Computed values

According to HSE06@PBE, CdMgTe2 (#160) has a calculated minimum direct band gap of 1.923 eV.
At the PET-OMat-S (machine-learned potential) level, NiPdGeSi (#31) shows a Hill shear modulus of 49.79 GPa and a polycrystalline Young's modulus (Hill) of 133.1 GPa.
According to r2SCAN meta-GGA, the (101) surface plane of MnSn2 (manganese distannide) (#140) (t_film = 10.3 Å) has a near-Fermi-level density of states (DOS, window half-width ≈ 0.2 eV) of 0.580 states/eV per atom, a degree of spin polarisation around EF of -32.00 % and a maximum atom-resolved spin moment of 3.472 Bohr magnetons.
According to rev-vdW-DF2, a two-dimensional crystal of CrSiTe3 (chromium silicon tritelluride) (#148) (2-layer slab) has a maximum atom-resolved spin moment of 3.024 Bohr magnetons.